In3GaSe3S (Cm), two-dimensional crystal, 2 layers by PBE+D3(BJ) → average nearest-neighbor distance 2.545 Å, geometric thickness (center to center of the outermost atoms) 13.50 Å, average interlayer spacing 8.191 Å